Simulation summary

1. melt-quenched amorphous InGaZnO4 (quench rate 270 K/ps), O atom (bonded to 2 In, 1 Ga and 1 Zn; 2.96 Å from the defect) at interstitial H (charge -1; as H on metal; nearest metals Zn at 1.7 Å, In at 1.8 Å, Zn at 2.9 Å, Ga at 3.2 Å and In at 3.4 Å): HSE06 on r2SCAN geometries (remark: such values missed their lab check; a learned potential made the glass; usually not the lowest form at this charge; includes a lasting rearrangement of the glass) quadrupole coupling C_Q of ¹⁷O 1.45 MHz